Within DD-PBE0 on HSE06 geometries, a C vacancy paired with a Si vacancy (V_C–V_Si) in 3C-silicon carbide (3C polytype, charge -1, spin 1/2, about Cs symmetry, nucleus: C with 3 Si at 1.83 Å, with the most spin) is found to have a ¹³C isotropic hyperfine parameter a_iso of 124 MHz, a dipolar part of the ¹³C hyperfine interaction, (A∥ − A_iso)/2 of 54.6 MHz and a Voronoi spin population of the atom of 0.626 electrons.

Within DD-PBE0 on HSE06 geometries, C on N's site next to interstitial H in beta-Si3N4 (P63/m) (charge -1, spin 1/2, on the N site with 3 Si at a mean 1.74 Å, about Cs symmetry, nucleus: C with 1 H at 1.11 Å and 3 Si at 1.82 Å, part of the defect, 3.66 Å from the atom with the most spin) (remark: this charge is never the stable one) is found to have a ¹³C isotropic hyperfine parameter a_iso of -0.10 MHz, a dipolar part of the ¹³C hyperfine interaction, (A∥ − A_iso)/2 of 0.40 MHz and a Voronoi spin population of the atom of 0.019 electrons.

Within PBEsol on HSE06 geometries, C on Al's site next to a vacancy of Al in α-Al2O3 (R-3c) (charge -1, spin 1/2, about C1 symmetry, nucleus: C with 3 O at 1.28 to 1.29 Å, part of the defect, 2.88 Å from the atom with the most spin) is found to have a ¹³C isotropic hyperfine parameter a_iso of -0.12 MHz, a dipolar part of the ¹³C hyperfine interaction, (A∥ − A_iso)/2 of 0.45 MHz and a Voronoi spin population of the atom of 0.000 electrons.

Within HSE06, a B substitutional paired with a lattice vacancy (B_C–V_C) in diamond (carbon) (charge 0, spin 1/2, about Cs symmetry, nucleus: C with 3 C at 1.50 to 1.51 Å, 2.67 Å from the atom with the most spin) (remark: may be spin-contaminated) is found to have a ¹³C isotropic hyperfine parameter a_iso of -55.9 MHz, a dipolar part of the ¹³C hyperfine interaction, (A∥ − A_iso)/2 of -23.7 MHz, a Voronoi spin population of the atom of -0.235 electrons, a l = 0 projected spin population in the atom's PAW sphere of -0.012 electrons and a spin-up minus spin-down p occupation in the atom's PAW sphere of -0.135 electrons.

A C-on-O substitution paired with a C-on-Si substitution (C_O–C_Si) in alpha-quartz silica (charge -1, spin 1/2, about C1 symmetry, nucleus: C with 1 C at 1.50 Å and 2 Si at 1.85 to 2.08 Å, part of the defect and with the most spin) was studied in HSE06 (remark: this charge is never the stable one), where its ¹³C isotropic hyperfine parameter a_iso equals 99.8 MHz, its dipolar part of the ¹³C hyperfine interaction, (A∥ − A_iso)/2 equals 71.8 MHz, its Voronoi spin population of the atom equals 0.822 electrons, its l = 0 projected spin population in the atom's PAW sphere equals 0.028 electrons and its spin-up minus spin-down p occupation in the atom's PAW sphere equals 0.403 electrons.

C on O's site next to C on O's site in beta-Ga2O3 (C2/m) (charge -1, spin 1/2, on the O site with 3 Ga at a mean 1.87 Å and the O site with 3 Ga at a mean 1.87 Å, about C2h symmetry, nucleus: C with 1 C at 1.47 Å and 3 Ga at 1.99 Å, part of the defect and with the most spin, mean of 2 alike) was studied in r2SCAN on HSE06 geometries (remark: in a test radical the isotropic part was over 25% off the all-electron value), where its ¹³C isotropic hyperfine parameter a_iso equals 34.0 MHz and its dipolar part of the ¹³C hyperfine interaction, (A∥ − A_iso)/2 equals 28.1 MHz.

A C-on-N substitution (C_N) in aluminum nitride (AlN) (charge +2, spin 1/2, about Cs symmetry, nucleus: C with 1 N at 1.59 Å and 4 Al at 1.95 to 2.30 Å, part of the defect and with the most spin) was studied in PBEsol on HSE06 geometries (remark: this charge is never the stable one; the ground state is unsure), where its ¹³C isotropic hyperfine parameter a_iso equals 38.2 MHz, its dipolar part of the ¹³C hyperfine interaction, (A∥ − A_iso)/2 equals 49.4 MHz and its Voronoi spin population of the atom equals 0.540 electrons.

A Pt substitutional paired with C in an interstitial position (Pt_Si–Cᵢ) in silicon (Si) (charge -1, spin 1/2, about Cs symmetry, nucleus: C with 3 Si at 1.81 to 1.87 Å, part of the defect and with the most spin) was studied in r2SCAN on HSE06 geometries (remark: in a test radical the isotropic part was over 25% off the all-electron value), where its ¹³C isotropic hyperfine parameter a_iso equals 106 MHz and its dipolar part of the ¹³C hyperfine interaction, (A∥ − A_iso)/2 equals 51.7 MHz.